r²SCAN+rVV10 predicts that an α-In2Se3-type monolayer of AlInS3 (S-Al-S-In-S from the bottom) (relaxed from a polar start, fourfold metal below and sixfold above) (remark: not checked against measurements; another form is lower than the polar one) has a distance between the top and bottom atomic planes of 6.03 Å, a signed height of the middle anion over the average metal z of 0.237 Å, a perpendicular 2D polarization P_⊥ (positive from bottom to top) of -17.62 pC/m and an electrostatic potential difference (top vacuum minus bottom vacuum) of -1.991 V. r²SCAN+rVV10 gives an α-In2Se3-type monolayer of AlInSe2Te (Se-Al-Te-In-Se from the bottom) (relaxed from a polar start, fourfold metal below and sixfold above) (remark: not checked against measurements; another form is lower than the polar one) a distance between the top and bottom atomic planes of 6.80 Å, a signed height of the middle anion over the average metal z of 0.290 Å, a perpendicular 2D polarization P_⊥ (positive from bottom to top) of -12.55 pC/m and an electrostatic potential difference (top vacuum minus bottom vacuum) of -1.417 V.